When the surface reaction CH3C(C)CHC(C)CH3_ads → CH3C(C)CHC(C)CH2_ads + H_ads on Ru(0001) with 3.9 × 10¹⁴ cm⁻² of preadsorbed O (in-plane cell area 1.02 nm²) is calculated with RPBE//rev-vdW-DF2 (remark: the layer rearranges into a higher form than its reference, and a lower one may exist), the activation barrier relative to the adsorbed reactant is 1.25 eV, the reverse activation energy relative to the separately adsorbed products is 0.48 eV and the change in transition-state energy from the clean surface, with both energies relative to the gas is 0.88 eV.
When a surface Si atom (bonded to 4 O, and to O of the adsorbate; 1.5 Å below the adsorbate-free surface's top heavy atom) beside intact adsorbed tBuCOOH on dried a-SiO2 with strained, exposed Si atoms and 1.4 free OH groups per nm² (at a coverage of 0.69/nm²) is calculated with r²SCAN ΔSCF on r²SCAN+rVV10 geometries (remark: its lab check passed, but had no case like this; one small patch, and a learned potential made the glass; the surface is metastable, as it has a lower form; at best metastable, as a reacted form is lower), the Si 2p3/2 binding energy (referenced to the vacuum level of the adsorbate-free surface, calibrated to one measured line) is 109.62 eV, the ΔBE(Si 2p3/2) vs. the substrate peak is 0.81 eV, the initial-state Si 2p3/2 chemical shift referenced to the substrate signal is 1.06 eV and the final-state component of the Si 2p3/2 CLS (referenced to the substrate line) is -0.25 eV.
We ran r²SCAN-D4//ωB97X-D3(BJ) on the gas-phase dissociative electron attachment e⁻ + TiCl3(SMe) → TiCl2(SMe) + Cl⁻ (remark: not checked against measurements) and found that its minimum energy thermochemically required for the reaction at 0 K is 0.75 eV.
When the reaction Si-O + H2 → Si-H + H-O of one molecule with one Si-O bond in amorphous Si2N2O network (one site picked for a low-lying TS, d(Si–O) = 1.64 Å, ∠Si–O–Si = 115°, attacked Si bound to 1 O + 3 N, leaving O to 2 Si) is calculated with transition-state theory on r²SCAN+rVV10 (remark: not checked against measurements; a learned potential made the glass; may be several orders of magnitude too high; the attacked bond doesn't fully break; no tunnelling or back reaction), the intrinsic rate constant at 25 °C with the molecule in place at the bond (log10 of the value in s⁻¹) is -15.8 and the log₁₀ of the pseudo-first-order rate constant per bond in s⁻¹, in equilibrium with gas at 1 bar and 25 °C is -22.7.
We ran GGA-PBEsol on monoclinic (P21/c) Hf0.5Zr0.5O2 with Sc on 6.25% of the cation sites and compensating vacancies on 1.56% of the O sites (clamped to the polar phase's (001) plane at -1% biaxial strain, in its own lowest orientation, one quasi-random Hf15Zr15Sc2O63 cell) (remark: not checked against measurements) and found that its average low-frequency dielectric constant at constant strain is 18.6, its static relative permittivity perpendicular to the film plane, strain held fixed, long axis along the normal and twofold axis lying in the plane is 16.0, its mean optical dielectric constant is 5.11, its smallest principal static relative permittivity, strain-clamped is 15.7, its second-largest principal static permittivity at constant strain is 19.7 and its largest principal static dielectric constant at fixed strain is 20.4.
We ran harmonic transition-state theory on RPBE//rev-vdW-DF2 on Mo(CH2CHCHCH2)2(ads) → Mo(CH2CHCHCH2)(ads) + CH2CHCHCH2(ads) on Mo(110) (remark: the barrier may be too low, as DFT didn't follow the whole path; the barrier may be far too high, as the path may not begin at the reactant's lowest pose) and found that its log10 of the rate constant of the forward reaction in s⁻¹ at 200 °C is 3.1, its log10 of the rate constant of the forward reaction in s⁻¹ at 300 °C is 4.8, its log10 of the rate constant of the forward reaction in s⁻¹ at 400 °C is 6.0 and its base-10 logarithm of the per-site reverse rate constant in s⁻¹ at 300 °C and unit coverages is 3.4.
When a slab model of the monoclinic Hf0.5Zr0.5O2 (011) surface (P21/c, free-standing, 8 cation layers) (Hf/Zr alternating plane by plane, lateral cell relaxed, areas of the unrelaxed cut, unpassivated) is calculated with r²SCAN+rVV10 (remark: not checked against measurements; the k-mesh can miss a band edge), the two-surface average ionization energy (IE) is 6.42 eV, the mean of the top- and bottom-surface EAs is 2.13 eV and the computed band gap (counting any surface states) is 4.28 eV.
When antipolar orthorhombic (Pbca) ZrO2 with Ge on 12.5% of the cation sites, with the dopants filling adjacent cation planes in turn, normal to the polar phase's a axis (supercell of Zr28Ge4O64, σ_ij = 0 for all components) is calculated with HSE06 on r²SCAN+rVV10 geometries (remark: not checked against measurements), the relative energy (polar Pca2_1 phase = 0) is 38.2 meV per formula unit.
We ran GGA-PBEsol on the band of the umbrella of SiH3 bonded to Ge (2 modes per cell) at the reacting site after the step Si2H6(g) → SiH3* + SiH3* (at two bonded surface atoms (bare Ge and bare Ge)) on otherwise H-covered Si(110) (1.3 nm² cell) (remark: the product may have lower forms) and found that its intensity-weighted harmonic frequency ΣI_iω_i/ΣI_i is 802 cm-1.
When a Ga atom (bonded to 4 O at 1.82 to 1.86 Å) in non-crystalline In–Ga–Zn oxide with [In]:[Ga]:[Zn] = 1:1:2 (pristine, quenched model 2) is calculated with r²SCAN (remark: such values missed their lab check; a learned potential made the glass), the ⁷¹Ga QCC (C_Q) is 17.6 MHz and the η_Q is 0.52.
We ran r²SCAN on Sb-doped Ge (Fd-3m, 6.8×10²⁰ cm⁻³, 1.56 at.% substitutional Sb) (periodic array of neutral dopants, at the undoped r2SCAN lattice, conduction band edge taken at L) (remark: not checked against measurements) and found that its spin-orbit-induced change in the band-filling energy E_F − E_c of the undoped host at equivalent rigid-band electron doping is 0.000 eV.
We ran r²SCAN on a hydrogen–silicon defect pair (H_{i}–Si_{As}) in zinc-blende gallium monoarsenide in F-43m, cubic (charge 0, nearly C3v symmetry, local vibrational mode: the 2nd highest of 6, an asymmetric Ga-Si-Ga stretch) and found that its fraction of the mode's kinetic energy localized on the defect's Si atom is 0.78, its higher of the kinetic energy distribution (KED) fractions for the 2 gallium atoms 2.37 Å from the defect's silicon is 0.10, its kinetic energy fraction of the mode localized on the smaller contributor of the 2 Ga neighbors at 2.37 Å from the defect Si is 0.09, its fraction of the mode's kinetic energy localized on the defect's H atom is 0.03 and its vibration angle of the defect's Si atom from a ⟨110⟩ direction is 2 degrees.
When S on P's site in zinc-blende InP in F-43m (in the growth that favours it most, with chemical potentials relative to the elements of -1.41 eV for S and -0.71 eV for P) is calculated with r²SCAN+rVV10 with HSE06 band edges + a hydrogenic model with r²SCAN's band mass (remark: not checked against measurements), the formation energy in the 0 charge state with the Fermi level at the valence band maximum is 0.64 eV.
When isolated Pt atom on a suspended pristine 1H-TaS2 monolayer (where the adatom comes to rest) is calculated with rev-vdW-DF2 (remark: the same calculation in r2SCAN+rVV10 missed its lab check), the magnitude of z relative to the sheet midplane is 2.74 Å.
When an ordered monolayer of the phosphonic acid C8H19O3P (R-PO(OH)2 → RPO3H* + ½ H2, R = octyl) on bare W(110) (4.72 molecules per nm², 1 per cell) is calculated with optB88-vdW on rev-vdW-DF2 geometries (remark: not checked against measurements; noisy by about 0.05 eV), the substrate work function before coating is 5.07 eV.
We ran dielectric-dependent range-separated hybrid r²SCAN on Ta substituting for W in free-standing monolayer 2H-WSe2 (remark: depends on the cell's size; such values missed their lab check) and found that its acceptor ionization energy (0/−1) is 0.82 eV, its transition level ε(0/−1) measured down from the CBM is 1.76 eV and its (0/-1) charge transition level relative to the vacuum level is -4.95 eV.